Calculated properties

With r²SCAN+U, scaled to measurement, we obtain for melilite-type ZnCa2Ge2O7 (ion: Mn2+) an E_em(Mn²⁺) from r²SCAN+U of 2.43 eV.